| formula | space group | system | theory | result |
|---|---|---|---|---|
| RhAuCu$_{4}$ | F$\bar{4}$3m | - | PBEsol | incompressibility 186 GPa |
| Ca$_{2}$HgF$_{6}$ | Immm | biaxially strained by +2.4% in the (001) plane, cell otherwise fixed | DD-RSH-CAM | computed E$_{g}$ 8.6 eV |